Computed values

(11-20)-oriented GaInAsBi surface [R3m, rhombohedral], slab thickness = 8.9 Å; PBEsol; E_vac − E_CBM: 3.82 eV
(100)-oriented BaHfTe3 surface [Pnma, orthorhombic], slab thickness = 12.0 Å; PBEsol; E_vac − E_CBM: 4.50 eV